Ag$_3$Au$_3$In (#176) / r2SCAN meta-GGA / permittivity at 633 nm (ε1): -19 / permittivity at 633 nm (ε2): 6.5
Ta2MoCo (Fm-3m) / r2SCAN meta-GGA / permittivity at 633 nm (ε1): 11 / permittivity at 633 nm (ε2): 33
Sr$_4$Nb$_3$O$_{10}$ (#139) / r2SCAN meta-GGA / permittivity at 633 nm (ε1): -0.53 / permittivity at 633 nm (ε2): 0.25
Ti$_2$WPd (#123) / r2SCAN meta-GGA / permittivity at 633 nm (ε1): -3.0 / permittivity at 633 nm (ε2): 42